With transition-state theory on HSE06-D3(BJ)//r2SCAN+rVV10 (no better than guessing on published processes), we obtain for the initial uptake of MoCl5 after the inhibitor trimethoxy(propyl)silane (100 Pa; a full layer wherever it stays) on OH-terminated amorphous MoO3 (4.1 groups/nm², a model for natively oxidized Mo) relative to OH-terminated amorphous SiO2 (4.1 groups/nm²) (precursor at 10 Pa) (remark: r2SCAN+rVV10 missed its lab check on sticking probabilities; first steps on ideal surfaces, not a film's selectivity; one patch of a glass that a learned potential made; the limits are for a further step that takes 1 s or no time; the slab has a lower form; this approach missed its lab check on selectivity; uptake on SiO2 may be too low; uptake on oxidised Mo is rough) a lower end of the estimated range of log10 of the oxidised Mo versus SiO2 uptake-rate ratio at 250 °C of -4.1, a lower end of the estimated range of log10 of the oxidised Mo versus SiO2 uptake-rate ratio at 400 °C of -3.3, a lower end of the estimated range of log10 of the oxidised Mo versus SiO2 uptake-rate ratio at 550 °C of -2.7, an upper estimate of the log10 relative uptake rate, surface-oxidized Mo versus SiO2, at 250 °C of -1.7, an upper estimate of the log10 relative uptake rate, surface-oxidized Mo versus SiO2, at 400 °C of -1.5 and an upper estimate of the log10 relative uptake rate, surface-oxidized Mo versus SiO2, at 550 °C of -1.2.